Calculated properties

According to r2SCAN+rVV10, the band of the twist of SiH2 bonded to Cl and Ge (one mode per cell) at the reacting site after the step SiH2Cl2(g) → SiH2Cl* + Cl* (at two bonded surface atoms (bare Ge and bare Ge)) on otherwise H-covered Si(110) (1.3 nm² cell) (remark: the product may have lower forms) has a ν̃_harm of 694 cm⁻¹ and a harmonic band position after H → D exchange of 498 cm⁻¹.